First-principles data

silver tin selenide Ag$_4$Sn$_2$Se$_5$ in R$\bar{3}$m, rhombohedral, (10$\bar{1}$1) face, 3.6-Å-thick slab / PET-MAD-S 1.6 (machine-learned potential) / surface energy: 0.29 J/m2
rock-salt ZrN in Fm-3m, (110) surface, 9.7 Å film / r2SCAN+SOC / surface energy: 2.75 J/m2
Zr-Pt-Zn-Al compound Zr$_3$Pt$_3$ZnAl$_2$ in Amm2, orthorhombic, (010) face, 18.3-Å-thick slab / HSEsol+SOC (remark: doubtful: it includes the strain energy of another functional's geometry) / surface energy: 2.37 J/m2
barium gold phosphide Ba$_2$AuP in Fm$\bar{3}$m, cubic, (110) face, 11.0-Å-thick slab / GGA-PBEsol / surface energy: 0.55 J/m2